DFT results

rock-salt CoO (Fm-3m, #225) / PBEsol+SOC (remark: not the ground state) / magnetic moment: 1.33 μB/atom
TiPt2S2Se4 (P3m1, #156), at a pressure of 0.5 GPa / rVV10 / electronic DOS in a window of about ±0.2 eV centered on the Fermi energy: 0.322 states/eV per atom
Ni4CoSn (C2/m, #12) / GGA-PBEsol / magnetic moment: 0.40 μB/atom
GeBiSe3 (R-3, #148), same cell size and shape as SiBiSe3 / HSE06+D3 (remark: doubtful: two programs disagree under rev-vdW-DF2) / theoretical band gap: 1.13 eV